First-principles data

compound & symmetry & system & method & remark & result \\
\hline
VCo3Ni3 & P63/m & - & PBEsol+DMFT & - & largest local d moment surviving at long times in the paramagnet 0.724 μ_B; largest instantaneous d-shell magnetic moment 1.914 μ_B; mass enhancement factor 2.124 \\
Pb4S2SeTe & Pm & neutral Te vacancy, 32-atom cell, from the pure elements & vdW-DF-C09 & doubtful: it includes the strain energy of another functional's geometry & energy of formation 1.7 eV \\
YGeS & No. 129 & - & LDA & doubtful: it includes the strain energy of another functional's geometry & heat of formation -1.5 eV/atom \\
AlHf$_4$Ge$_7$ & No. 5 & Zn incorporated on the Al sublattice (Zn$_\text{Al}$), substituted fraction x = 1/4 & SOGGA11 & doubtful: it includes the strain energy of another functional's geometry & substitution energy 0.4 eV \\
BaAg4Sb2 & P42/mnm & (100) surface, 8.5 Å film & r²SCAN & - & electronic density of states near the Fermi level (within about 0.2 eV) 0.228 states/eV per atom \\
Ni$_4$IrCa$_2$Sb$_3$ & No. 21 & As incorporated on the Sb sublattice (As$_\text{Sb}$) (4-fold site), substituted fraction x = 1/9 & PBEsol & - & substitution energy -0.1 eV \\
Y2Pd4Sn & R-3m & - & r²SCAN & - & heat of formation -0.8 eV/atom \\
Ga$_2$Ir$_3$La$_3$ & No. 63 & (110) slab, 7.8 Å slab & HSE06 & - & WF 2.6 eV \\
Bi$_3$Se$_4$ & No. 166 & S incorporated on the Se sublattice (S$_\text{Se}$) (6-fold site), substituted fraction x = 1/16 & HSE06+D3(BJ) & - & substitution energy -0.1 eV \\
AlZnAsS & No. 160 & - & r²SCAN+rVV10 & - & hole effective mass m$_h$* harmonically averaged over directions 0.300 m0 \\
YbNi2 & Fd-3m & neutral Yb vacancy, 24-atom cell, Ni-rich & HSE06 & doubtful: it includes the strain energy of another functional's geometry & energy of formation -0.4 eV \\
Al$_2$Zr$_3$ & No. 136 & (100) slab, 7.6 Å slab & LDA & doubtful: it includes the strain energy of another functional's geometry & surface formation energy 2.1 J/m2 \\
SrCaIr3Rh & R3m & - & r²SCAN & - & mass per unit volume 12.10 g/cm³; mean nearest-neighbour distance 2.833 angstrom; a 5.344 angstrom; c-axis length 13.44 angstrom; mean Sr–neighbor distance (16 nearest neighbors) 3.196 angstrom; mean Ca–neighbor distance (16 nearest neighbors) 3.195 angstrom \\
Hf3SiC & Cmcm & (110) surface, 13.0 Å film & r²SCAN & - & mean nearest-neighbour distance 2.319 angstrom; z$_{max}$ − z$_{min}$ of the slab's atomic positions 11.89 angstrom; smallest interatomic separation 2.090 angstrom \\
AlGa$_2$InAs$_4$ & No. 121 & neutral Li in an interstitial position (Li$_\text{i}$), 32-atom simulation cell, with respect to the elemental phases & r²SCAN+D3(BJ)-ATM & - & energy of formation 0.3 eV \\
magnetite (ferrosoferric oxide) & - & Pb incorporated on the Fe sublattice (Pb$_\text{Fe}$) (4-fold site), dopant: Pb, 16.7% & r²SCAN & - & electronic density of states near the Fermi level (within about 0.4 eV) 0.538 states/eV per atom; spin polarization P close to the Fermi level -76.98 %; total spin moment per cell 22.8 μ_B; largest local spin magnetic moment μ$_{spin}$ 3.917 μ_B \\
Ga$_2$ZnHf & No. 123 & - & PET-OMat-S (machine-learned potential) & - & C$_{44}$ 50.98 GPa; ν$_H$ 0.269; speed of sound (longitudinal, polycrystalline) 4.233 km s⁻¹; transverse sound velocity v$_t$ of the polycrystalline aggregate 2.381 km s⁻¹; Debye temperature from elastic constants 308.4 K \\
TaNbN2 & P-62m & (10-10) surface, 5.9 Å film & r²SCAN & - & mean nearest-neighbour distance 2.105 angstrom; z$_{max}$ − z$_{min}$ of the slab's atomic positions 4.291 angstrom; smallest interatomic separation 2.029 angstrom \\
zinc tin antimonide & No. 122 & Pd incorporated on the Zn sublattice (Pd$_\text{Zn}$), substituted fraction x = 1/10 & PBEsol & doubtful & substitution energy 0.1 eV \\
FeSr$_4$SbO$_8$ & No. 65 & neutral vacant Sr site (Va$_\text{Sr}$) (site 2 of 2), 28-site supercell & r²SCAN & not the ground state & average outward displacement of the defect's nearest neighbors 0.123 angstrom; largest displacement of a host atom 0.250 angstrom \\
Cr4Ru & - & (100) film, about 10 Å thick ({210} on the underlying cubic axes), with W for the outermost Cr & PBEsol & - & WF 4.4 eV \\
In$_4$Cu$_4$AgPd$_3$ & No. 156 & - & r²SCAN & - & heat of formation -0.2 eV/atom \\
InZnHf$_4$N$_2$ & No. 187 & neutral In-on-Zn antisite (In$_\text{Zn}$), 32-site supercell & r²SCAN & - & electronic density of states near the Fermi level (within about 0.4 eV) 0.309 states/eV per atom \\
SnSr$_2$ & - & (001) slab, thickness ≈ 10 Å, Eu substituted for the outermost Sr & HISS & - & E$_{vac}$ − E$_{VBM}$ 2.8 eV \\
PbTiSr$_2$O$_6$ & No. 14 & neutral vacant O site (Va$_\text{O}$) (site 3 of 3), 40-atom simulation cell, with respect to the elemental phases & r²SCAN+rVV10 & - & energy of formation 2.4 eV \\
Ni$_2$FeB$_2$ & No. 12 & - & MACE-MPA-0 (machine-learned potential) & doubtful: it relaxed to a cell whose proportions differ from the given one's by over 8% & mixing energy relative to Fe$_3$B$_2$ and Ni$_3$B$_2$ in the Immm structure 108.1 meV per atom \\
MoNb$_2$Zr & No. 123 & - & BLYP & - & electronic density of states near the Fermi level (within about 0.2 eV) 1.162 states/eV per atom; mean Fermi velocity ⟨v$_F$⟩ 4.399 10⁵ m/s \\
Cu$_2$PtMn & No. 123 & neutral Mn-on-Pt antisite (Mn$_\text{Pt}$), 32-atom simulation cell, with respect to the elemental phases & r²SCAN & - & energy of formation 1.5 eV \\
Bi4Sb2SeTe8 & - & Cd substituting for Sb in a sheet, 1 in 4 & LDA & doubtful & WF 5.4 eV \\
ZrAu3 & Pmmn & (100) surface, 7.2 Å film & r²SCAN & - & mean nearest-neighbour distance 2.843 angstrom; z$_{max}$ − z$_{min}$ of the slab's atomic positions 5.002 angstrom; smallest interatomic separation 2.772 angstrom \\
SrMgPd4Sn2 & R-3m & (11-20) surface, 6.8 Å film & r²SCAN & - & surface formation energy 1.0 J/m2 \\
Ir$_4$SbAs$_3$Te$_4$ & No. 1 & - & MACE-MPA-0 (machine-learned potential) & - & heat of formation -0.4 eV/atom \\